First-principles data

DFT (r2SCAN) predicts that Ti2TaAu2N2 (P63/mmc, no. 194) has a shear modulus of 73 GPa and a Young's modulus of 195 GPa.
r2SCAN+rVV10 predicts that KNi3In4 (R-3m, no. 166) has a bulk modulus of 44 GPa.
r2SCAN+rVV10 gives Na2AuAs (Cmcm, no. 63) a formation energy of -0.56 eV per atom.
DFT (r2SCAN) predicts that BaZnO2 (P3121, no. 152) has a net magnetic moment of 0.00 μB per atom.
DFT (r2SCAN) predicts that Cr2Be3Si (P4332, no. 212) (no spin) has a shear modulus of 165 GPa and a Young's modulus of 390 GPa.
DFT (r2SCAN) gives Heusler Co2FeGe (Fm-3m, no. 225) a volume of 11.6 Å³ per atom.
r2SCAN+rVV10 gives Cd(NH3)2Cl2 (C2/m, no. 12) a density of 2.77 g/cm³, an energy above competing phases of -60 meV/atom and a cohesive energy of 3.24 eV/atom.
DFT (r2SCAN) gives Hf9C2N8 (P-1, no. 2) a bulk modulus of 249 GPa.
DFT (r2SCAN) predicts that the (110) surface of NbWRe2 (Fm-3m) has a work function of 4.71 eV.
RPBE gives the Tc3Co(0 1 0) surface (Pmmn, no. 59) an adsorption energy of N by RPBE of -1.13 eV.
DFT (r2SCAN) gives the NaSr3SbO6(1 1 0) surface (C2/c, no. 15) (remark: may be polar) a surface energy of 0.94 J/m².
r2SCAN+rVV10 predicts that Mo3Ga3Ge2As (C2) has a net magnetic moment of 0.00 μB per atom.